r2SCAN+rVV10 run on CaZrGeO5 [P-1] finished: V/N = 13.1 Å³ per atom
HSE06+D3 run on Cs4Sb2O5 [Cm] finished: theoretical bandgap = 3.80 eV
DFT-PBEsol run on Y2Si [Cmcm] finished: B_0 = 60 GPa
DFT (r2SCAN) run on GaCr4Te8 [F-43m] finished: theoretical bandgap = 0.00 eV
DFT (r2SCAN) run on Ca3SnTe4 [R-3m] finished: D_calc = 4.76 g/cm^3, energy above the convex hull of competing phases = 25 meV atom⁻¹, atomization energy per atom = 3.81 eV per atom
DFT (r2SCAN) run on wolframite-type ScNbO4 [P2/c], Br interstitial (Br_{i}) (remark: with one O atom pushed out of its site, with the framework broken) finished: binding energy of a single interstitial Br atom = -5.90 eV
DFT (r2SCAN) run on Pd15Sb [P4/mmm] finished: E_f = -0.12 eV per atom
r2SCAN+rVV10 run on La2SnTe [C2/c] finished: magnetic moment per atom = 0.00 μ_B/atom
DFT (r2SCAN) run on Ag2CdSnTe4 [I-4] finished: ion-clamped dielectric constant (r²SCAN) = 11.20
DFT (r2SCAN) run on Ba2MnSi2O7(201) surface [P-421m] finished: surface energy γ = 0.94 J/m^2
DFT (r2SCAN) run on YGe64 [P-43m], native Ge interstitial (Ge_{i}) (remark: with the framework broken) finished: binding energy of a single interstitial Ge atom = -1.56 eV
G0W0 with the Bethe-Salpeter equation (from r2SCAN) run on LiMgGaF6 [P42nm] finished: theoretical optical bandgap at the G0W0/BSE level = 9.91 eV, energy of the lowest-lying direct excitonic state at the G₀W₀+BSE level = 9.91 eV, theoretical exciton binding energy E_b accounted for in the optical band gap = 1.75 eV